DFT results

NbPtGa in F-43m, at 300 kelvin
functional: r²SCAN
median mean free path of heat-carrying phonons: 80 nm
v$_{median}$ of heat-carrying phonons: 2.4 km/s
τ$_{median}$ of heat-conducting phonons: 25 ps

Sr$_3$Pt$_2$O$_6$ in C2/c, p-type conduction
functional: HSE06 + spin-orbit coupling
remark: The holes are so heavy that they may hop rather than move in bands, which the calculation assumes
Seebeck coefficient α for a doping density of 1e+18/cm³ at 300 K: 715 uV/K
Seebeck coefficient α for a doping density of 1e+19/cm³ at 300 K: 516 uV/K
Seebeck coefficient α for a doping density of 1e+20/cm³ at 300 K: 319 uV/K
Seebeck coefficient α for a doping density of 1e+21/cm³ at 300 K: 128 uV/K

MgHg$_2$Se$_3$ in Imm2
functional: r2SCAN+rVV10 and r2SCAN
remark: signs depend on the cell's orientation
piezoelectric coefficient d$_{15}$: -15.4 pC/N
piezoelectric coefficient d$_{24}$: 15.4 pC/N
piezoelectric coefficient d$_{31}$: -10.8 pC/N
piezoelectric coefficient d$_{32}$: 5.6 pC/N
piezoelectric coefficient d$_{33}$: 5.4 pC/N

FeZrF6 in Immm
functional: r2SCAN+U
d$_{NN}$(Zr–F): 2.01 Å
d$_{NN}$(Fe–F): 2.05 Å